## *RhH(PF3)4 → *Rh(PF3)4 + *H on CO*-precovered Rh(111), 5.7 CO* nm⁻², periodic surface cell of 1.57 square nanometres
rev-vdW-DF2 results
remark: this method missed its lab check on clean surfaces' barriers
barrier height from the adsorbed reactant to the transition state: 0.23 eV

## reaction Cu(Me-amd)* → Cu* + Me-amd* on Al/Cu-terminated η2-CuAl(001) (axes b < c < a), Me-amd: N,N'-dimethylacetamidinate
optB88-vdW//rev-vdW-DF2 results
remark: the same calculation in rev-vdW-DF2 missed its lab check
barrier height from the adsorbed reactant to the transition state: 0.37 eV
apparent activation energy relative to the gas-phase reactant: -4.23 eV

## cyclo[CH(SiH)CHCHCHCH](ads) → cyclo[CH(Si)CHCHCHCH](ads) + H(ads) on Si-terminated HfSi(210) (axis convention b < c < a)
RPBE//rev-vdW-DF2 results
barrier height from the adsorbed reactant to the transition state: 0.65 eV

## reaction Mo(N(CH3)2)4* → Mo(N(CH3)2)3* + N(CH3)2* on Si-terminated tetragonal MoSi2(112) precovered with 4.8 CH3 per nm², periodic surface cell of 1.65 square nanometres
rev-vdW-DF2 results
remark: this method missed its lab check on clean surfaces' barriers; the surface itself rearranges; the layer rearranges into a higher form than its reference, and a lower one may exist; DFT didn't follow the whole path
barrier height from the adsorbed reactant to the transition state: 2.33 eV
apparent activation energy relative to the gas-phase reactant: 1.54 eV

## SiF2N(CH3)2* → N(CH3)2* + SiF2* on the Si/Ti-terminated C54-TiSi2(131) surface, indexed with a < b < c
r²SCAN+rVV10//rev-vdW-DF2 results
remark: the same calculation in rev-vdW-DF2 missed its lab check
barrier height from the adsorbed reactant to the transition state: 0.59 eV

## SiHBr2(ads) → SiHBr(ads) + Br(ads) on the W(110) surface
optB88-vdW//rev-vdW-DF2 results
remark: the same calculation in rev-vdW-DF2 missed its lab check
barrier height from the adsorbed reactant to the transition state: 0.00 eV

## reaction Ru(Me-amd)2(CO)2* → Ru(Me-amd)(CO)2* + Me-amd* on Ru(10-15) precovered with 17.7 Si per nm², 1.69 nm² cell, Me-amd: N,N'-dimethylacetamidinate
r²SCAN+rVV10//rev-vdW-DF2 results
remark: the same calculation in rev-vdW-DF2 missed its lab check on clean surfaces' barriers; the surface itself rearranges; the layer is metastable; DFT didn't follow the whole path
barrier height from the adsorbed reactant to the transition state: 0.19 eV
apparent activation energy relative to the gas-phase reactant: -2.77 eV

## CH3CH(ads) → CH3(ads) + CH(ads) on mixed-terminated (Si/Ti) Ti5Si3(0001)
optB88-vdW//rev-vdW-DF2 results
remark: the same calculation in rev-vdW-DF2 missed its lab check; the program warned about an electronic state
barrier height from the adsorbed reactant to the transition state: 1.18 eV

## the reaction NbCl5* → NbCl4* + Cl* on Si-terminated NbSi2(10-12) precovered with 16.9 Nb per nm², 1.53 nm² cell
r²SCAN+rVV10//rev-vdW-DF2 results
remark: the same calculation in rev-vdW-DF2 missed its lab check on clean surfaces' barriers; the surface itself rearranges; the layer rearranges into a lower form than its reference; an adsorbed state may be short-lived; it may split as it lands; counts from the reactant's rearranged layer; the top may be too high, as its layer is in a higher form than the reactant's; the layer is metastable; only an estimate, as no saddle converged; the top lies below the separated reactants or products
barrier height from the adsorbed reactant to the transition state: -0.12 eV

## the reaction SiBrI* → SiBr* + I* on Si-terminated ZrSi2(021) (axes c < a < b)
rev-vdW-DF2 results
remark: this method missed its lab check
barrier height from the adsorbed reactant to the transition state: 0.11 eV

## dissociation of SiOC(CH3)(CHC(CH3)(O))* into acac* and Si* on Ir(100), acac: acetylacetonate
rev-vdW-DF2 results
remark: this method missed its lab check; the barrier may be too low, as DFT didn't follow the whole path
barrier height from the adsorbed reactant to the transition state: 0.50 eV

## surface reaction Si3H8_ad → SiH3SiHSiH3_ad + H_ad on Si-terminated Mo3Si(110) in the presence of 17.0 coadsorbed O per nm², periodic surface cell of 1.35 square nanometres
rev-vdW-DF2 results
remark: this method missed its lab check on clean surfaces' barriers; the surface itself rearranges; the layer rearranges into a lower form than its reference; an adsorbed state may be short-lived; it may split as it lands; the layer has a lower arrangement that the search missed; the saddle has no imaginary mode on a rigid slab; counts from the reactant's rearranged layer; the top may be too high, as its layer is in a higher form than the reactant's; the search may have missed a lower arrangement of the layer; may include a further rebuilding of the surface
barrier height from the adsorbed reactant to the transition state: 1.50 eV

## the reaction CH3N(CH3)CH2CH2NCH* → CH3N(CH3)CH2CH2N* + CH* on Al-terminated Ni2Al3(10-11)
optB88-vdW//rev-vdW-DF2 results
remark: the same calculation in rev-vdW-DF2 missed its lab check
barrier height from the adsorbed reactant to the transition state: 1.25 eV

## bond scission in Co(CO)3(NO)* to give Co(CO)3* and NO* on Si-terminated CoSi2(111) with a pre-existing Co adlayer of 5.4 atoms per nm², periodic surface cell of 1.12 square nanometres
RPBE//rev-vdW-DF2 results
remark: an adsorbed state may be short-lived; it may split as it lands
barrier height from the adsorbed reactant to the transition state: 0.54 eV

## the reaction COH* → OH* + C* on Hf/N-terminated HfN(100)
RPBE//rev-vdW-DF2 results
barrier height from the adsorbed reactant to the transition state: 0.06 eV

## reaction Cu(P(CH3)3)(Cp)* → Cu(P(CH3)3)* + (Cp)* on Al-terminated θ-CuAl2(001) precovered with 6.0 C2H5 per nm², periodic surface cell of 1.83 square nanometres
rev-vdW-DF2 results
remark: this method missed its lab check on clean surfaces' barriers; the surface itself rearranges; it may split as it lands; the saddle has no imaginary mode on a rigid slab; the layer rearranges into a higher form than its reference, and a lower one may exist; the search may have missed a lower arrangement of the layer; getting through the layer probably has a higher barrier
barrier height from the adsorbed reactant to the transition state: 2.10 eV

## bond scission in CoH(PF3)4* to give CoH(PF3)3* and PF3* on the CoSi(100) slab terminated by Co and Si and precovered with silicon at 14.1 atoms/nm², periodic surface cell of 1.56 square nanometres
optB88-vdW//rev-vdW-DF2 results
remark: the same calculation in rev-vdW-DF2 missed its lab check on clean surfaces' barriers
barrier height from the adsorbed reactant to the transition state: 1.22 eV
apparent activation energy relative to the gas-phase reactant: 0.36 eV

## elementary step AlH3(N(CH3)3)(ads) → AlH2(N(CH3)3)(ads) + H(ads) on Mo(110) bearing a F precoverage of 10.7 nm⁻², periodic surface cell of 1.12 square nanometres
r²SCAN+rVV10//rev-vdW-DF2 results
remark: the same calculation in rev-vdW-DF2 missed its lab check on clean surfaces' barriers; the layer rearranges into a higher form than its reference, and a lower one may exist; an adsorbed state may be short-lived; it may split as it lands; the layer has a lower arrangement that the search missed
barrier height from the adsorbed reactant to the transition state: 0.07 eV

## CHNH2(ads) → CNH2(ads) + H(ads) on the Pt(111) surface
RPBE//rev-vdW-DF2 results
barrier height from the adsorbed reactant to the transition state: 0.62 eV

## fragmentation of adsorbed Mo(PF3)5 into Mo(PF3)4 and PF3 adspecies on Si-terminated Mo5Si3(110)
optB88-vdW//rev-vdW-DF2 results
remark: the same calculation in rev-vdW-DF2 missed its lab check
barrier height from the adsorbed reactant to the transition state: 0.52 eV

## reaction Ru(dmbd)(CO)* → Ru(CO)* + dmbd* on Al/Ru-terminated RuAl(110), dmbd: 2,3-dimethylbutadiene
optB88-vdW//rev-vdW-DF2 results
remark: the same calculation in rev-vdW-DF2 missed its lab check; close to its periodic image, so may depend on the cell's size
barrier height from the adsorbed reactant to the transition state: 0.92 eV

## the reaction Ni(CH2CHCH2)(Cp)* → Ni(Cp)* + CH2CHCH2* on Ni/Si-terminated NiSi(111) precovered with 5.2 Cl per nm², 1.16 nm² cell
RPBE//rev-vdW-DF2 results
remark: the layer rearranges into a higher form than its reference, and a lower one may exist; the search may have missed a lower arrangement of the layer; the reactant is unbound in this method, so this means little
barrier height from the adsorbed reactant to the transition state: 2.01 eV

## the reaction SiH3N(CH3)2* → SiH2N(CH3)2* + H* on Ni-terminated δ-Ni2Si(100) (axes b < a < c) precovered with 2.9 CH2CHCH2 per nm², 1.05 nm² cell
RPBE//rev-vdW-DF2 results
remark: the layer rearranges into a higher form than its reference, and a lower one may exist; it may split as it lands
barrier height from the adsorbed reactant to the transition state: 0.10 eV

## AlFI_ads → AlF_ads + I_ads on aluminum-terminated NiAl(100)
rev-vdW-DF2 results
remark: this method missed its lab check; the saddle is mainly another motion than the bond's breaking
barrier height from the adsorbed reactant to the transition state: 0.02 eV